Simulation summary

With r2SCAN meta-GGA, we obtain for YCu2Au4Al (space group R-3m) a product of resistivity and electron mean free path along the least favourable axis of 15.8 ×10⁻¹⁶ Ω m².